Computed values

According to DFT (r2SCAN), a Zn atom (bonded to 3 O; 3.90 Å from the defect) at an O vacancy holding one H (charge -1; as H on metal; the missing O was bonded to 2 In and 1 Ga; nearest metals Ga at 1.8 Å, In at 2.2 Å, Zn at 2.7 Å, Ga at 3.0 Å and In at 3.2 Å) in amorphous InGaZnO4 of low density (4.75 g/cm³) (remark: not checked against measurements; a learned potential made the glass; it may ionize in a larger cell; metals trap two of the electrons, and in HSE06 such forms are almost never as stable as charge +1; without the cell's charged background, about 0.2 eV higher per unit of positive charge; with the core hole its sign may differ) has an initial-state Zn 1s core-level shift (CLS) from the mean Zn binding energy in the defect-free film of 0.54 eV and an initial-state ΔBE(Zn 1s) vs. the same atom without the defect of 0.03 eV.